Simulation summary

As measured, unstrained K2O (Fm-3m) has a static permittivity of 16 (at 450 MHz). When antifluorite K2O [Fm-3m] (+0.8% uniaxial strain along [111]) is calculated with DFT-PBEsol, the static dielectric constant ε0 is 8.7. Measurements on MgTa2O6 (P42/mnm) at ambient pressure find a static permittivity of 30.3 (ceramic, at microwave frequency). We ran DFT-PBEsol on MgTa2O6 [P42/mnm] (at 4 GPa) and found that its static dielectric constant ε0 is 28.4. We ran DFT-PBE on TaScBa2O6 [P4/mmm, #123] (at the lattice parameters of Ba2AlTaO6) (remark: doubtful) and found that its static dielectric constant ε0 is 67.7. We ran DFT-PBE on AlGa3N4 [P3m1, #156] (-1.5% [0001] uniaxial strain) and found that its static dielectric constant ε0 is 10.1. When bulk Janus 3R-MoSSe is calculated with PBE+D3(BJ), the static dielectric constant ε0 is 14.4. We ran DFT-PBE on GeSiO4 [Cmmm, #65] (at a pressure of 6 GPa) and found that its static dielectric constant ε0 is 12.3. When Ag2CuTeS3Cl [Cm, #8] is calculated with DFT-PBE (remark: doubtful), the static dielectric constant ε0 is 11.7. When ZrGeO4 [I-4m2] (at 4 GPa) is calculated with DFT-PBEsol, the static dielectric constant ε0 is 12.5.